DFT results

crystal	symmetry	theory	remark	ΔE_mix vs. R-3m MgCN2 and R-3m BaCN2 [meV per atom]
MgBaC2N4	P2/m, no. 10	N12-SX	doubtful: it includes the strain energy of another functional's geometry	113.7
Mg3BaC4N8	R-3m, no. 166	N12-SX	doubtful: it includes the strain energy of another functional's geometry	120.9